DFT results

formula & space group & method & result \\
\hline
TbPdAl & P-62m & DFT-r2SCAN & unscreened plasma energy of the conduction electrons 3.79 eV; lowest unscreened intraband plasma energy over electric-field directions 3.03 eV; ħω of the lowest plasmon 14.06 eV; plasmonic quality factor −ε1/ε2 at 633 nm 0.09; solar-weighted absorptance of an optically thick sample 41 %; daylight transmittance of a 10 nm film 31 % \\
Sn4AsSeS2 & P2/m & r²SCAN+rVV10 & unscreened plasma energy of the conduction electrons 4.34 eV; lowest unscreened intraband plasma energy over electric-field directions 3.98 eV; ħω of the lowest plasmon 16.05 eV; solar-weighted absorptance of an optically thick sample 43 %; daylight transmittance of a 10 nm film 10 %; width of the energy range where the principal components of Re ε differ in sign 0.00 eV \\
Ru4Hf3Y & R-3m & DFT-r2SCAN & unscreened plasma energy of the conduction electrons 4.99 eV; ħω of the lowest plasmon 12.55 eV; solar-weighted absorptance of an optically thick sample 47 %; daylight transmittance of a 10 nm film 26 %; width of the energy range where the principal components of Re ε differ in sign 0.00 eV; interband ε2 averaged over 800–2500 nm 19 \\
Heusler InMnAu2 & - & DFT-r2SCAN & unscreened plasma energy of the conduction electrons 7.55 eV; ħω of the lowest plasmon 11.03 eV; plasmonic quality factor −ε1/ε2 at 633 nm 0.72; solar-weighted absorptance of an optically thick sample 27 %; daylight transmittance of a 10 nm film 30 %; interband ε2 averaged over 800–2500 nm 23 \\
Ag3GeO4 & P-43n & DFT-r2SCAN & unscreened plasma energy of the conduction electrons 0.95 eV; ħω of the lowest plasmon 1.01 eV; width of the transparency window above the plasmon 0.41 eV; solar-weighted absorptance of an optically thick sample 79 %; daylight transmittance of a 10 nm film 80 %; interband ε2 averaged over 800–2500 nm 2.6 \\
IrCo & C2/m & DFT-r2SCAN & unscreened plasma energy of the conduction electrons 5.43 eV; lowest unscreened intraband plasma energy over electric-field directions 4.66 eV; plasmonic quality factor −ε1/ε2 at 633 nm 0.20; solar-weighted absorptance of an optically thick sample 33 %; daylight transmittance of a 10 nm film 11 %; width of the energy range where the principal components of Re ε differ in sign 0.00 eV \\
CoMgSc & I4mm & DFT-r2SCAN & unscreened plasma energy of the conduction electrons 3.63 eV; lowest unscreened intraband plasma energy over electric-field directions 3.39 eV; ħω of the lowest plasmon 12.66 eV; solar-weighted absorptance of an optically thick sample 46 %; daylight transmittance of a 10 nm film 29 %; width of the energy range where the principal components of Re ε differ in sign 0.00 eV \\
La2MgAu4Si3 & P-4m2 & DFT-r2SCAN & unscreened plasma energy of the conduction electrons 4.29 eV; lowest unscreened intraband plasma energy over electric-field directions 3.99 eV; ħω of the lowest plasmon 12.91 eV; solar-weighted absorptance of an optically thick sample 46 %; daylight transmittance of a 10 nm film 25 %; width of the energy range where the principal components of Re ε differ in sign 0.00 eV \\
Cd3Er & Cmcm & DFT-r2SCAN & unscreened plasma energy of the conduction electrons 4.87 eV; lowest unscreened intraband plasma energy over electric-field directions 4.08 eV; ħω of the lowest plasmon 10.59 eV; plasmonic quality factor −ε1/ε2 at 633 nm 0.50; solar-weighted absorptance of an optically thick sample 36 %; daylight transmittance of a 10 nm film 28 % \\
AuY4AsTe2 & P2/m & r²SCAN+rVV10 & unscreened plasma energy of the conduction electrons 2.61 eV; lowest unscreened intraband plasma energy over electric-field directions 2.51 eV; ħω of the lowest plasmon 14.99 eV; solar-weighted absorptance of an optically thick sample 60 %; daylight transmittance of a 10 nm film 57 %; width of the energy range where the principal components of Re ε differ in sign 0.00 eV \\
Ca3Pt8Sb & R3m & DFT-r2SCAN & unscreened plasma energy of the conduction electrons 3.14 eV; lowest unscreened intraband plasma energy over electric-field directions 2.52 eV; ħω of the lowest plasmon 12.09 eV; plasmonic quality factor −ε1/ε2 at 633 nm 0.01; solar-weighted absorptance of an optically thick sample 40 %; daylight transmittance of a 10 nm film 22 % \\
Ga6InCa2 & P-3m1 & DFT-r2SCAN & unscreened plasma energy of the conduction electrons 5.13 eV; lowest unscreened intraband plasma energy over electric-field directions 3.67 eV; ħω of the lowest plasmon 12.95 eV; plasmonic quality factor −ε1/ε2 at 633 nm 0.56; solar-weighted absorptance of an optically thick sample 29 %; daylight transmittance of a 10 nm film 18 % \\
BaCaSi2 & Pmc21 & DFT-r2SCAN & unscreened plasma energy of the conduction electrons 1.76 eV; lowest unscreened intraband plasma energy over electric-field directions 1.23 eV; ħω of the lowest plasmon 11.43 eV; solar-weighted absorptance of an optically thick sample 60 %; daylight transmittance of a 10 nm film 37 %; width of the energy range where the principal components of Re ε differ in sign 0.00 eV \\
Al8V & I4/mmm & DFT-r2SCAN & unscreened plasma energy of the conduction electrons 3.70 eV; ħω of the lowest plasmon 16.48 eV; plasmonic quality factor −ε1/ε2 at 633 nm 0.48; solar-weighted absorptance of an optically thick sample 25 %; daylight transmittance of a 10 nm film 9 %; interband ε2 averaged over 800–2500 nm 97 \\
Ni4MgB4 & P42/n & DFT-r2SCAN & unscreened plasma energy of the conduction electrons 3.72 eV; lowest unscreened intraband plasma energy over electric-field directions 3.28 eV; ħω of the lowest plasmon 11.23 eV; plasmonic quality factor −ε1/ε2 at 633 nm 0.05; solar-weighted absorptance of an optically thick sample 40 %; daylight transmittance of a 10 nm film 27 % \\
In6Pd4Y & I-42m & DFT-r2SCAN & unscreened plasma energy of the conduction electrons 3.30 eV; lowest unscreened intraband plasma energy over electric-field directions 3.00 eV; ħω of the lowest plasmon 11.42 eV; solar-weighted absorptance of an optically thick sample 42 %; daylight transmittance of a 10 nm film 18 %; width of the energy range where the principal components of Re ε differ in sign 0.00 eV \\